First-principles data

When interstitial C at the asymmetric 35.4° grain boundary (1 -4 1)/(-11 -4 5) (Σ27) in bcc W (site ranked 1 of 77 from the most stable by a learned potential, 0.78 solute atoms per nm²) is calculated with DFT-PBEsol (remark: not checked against measurements; the solute changed the boundary's structure), the energy change on moving the solute from its most stable site in bulk W to this site (negative if bound) is -3.30 eV.